Calculated properties

Formula & System & Method & Result \\
\hline
gaseous TeO(OH)⁺ & singlet, cation of: hydroxooxotellurium & ωB97X-D3(BJ) & center-to-ligand d$_{min}$(Te–O) 1.740 Å; max. central atom-ligand distance d(Te-O) 1.857 Å; O–Te–O angle 105 degrees \\
gaseous Te(OH)(OEt)⁺ & doublet, cation of: ethoxo(hydroxo)tellurium & ωB97X-D3(BJ) & center-to-ligand d$_{min}$(Te–O) 1.853 Å; max. central atom-ligand distance d(Te-O) 1.888 Å; O–Te–O angle 98 degrees \\
gaseous TeO2Br⁺ & singlet, rearranged, cation of: bromodioxotellurium & ωB97X-D3(BJ) & smallest Te–O separation 1.909 Å; Te-Br internuclear distance 2.363 Å \\